Within r²SCAN, Sb at the Σ13 (510) symmetric tilt grain boundary about [001] in bcc Mo (substituting for Mo 2.2 Å from the boundary plane, one solute atom per 0.76 nm²) (remark: this method missed its lab check) is found to have a segregation energy from a substitutional site in bulk Mo (negative if bound) of -0.86 eV.
Within r²SCAN, La at the coincidence interface of Mo(001) with TiN(001) (substituting on the most open Mo site, one solute atom per 0.79 nm², matched at 8:9 surface cells, rotated by 45°, TiN strained by -0.7% and -0.7%) (remark: not checked against measurements; an idealized interface, with no sites tried inside the TiN) is found to have a segregation energy from a substitutional site in bulk Mo (negative if bound) of -3.19 eV.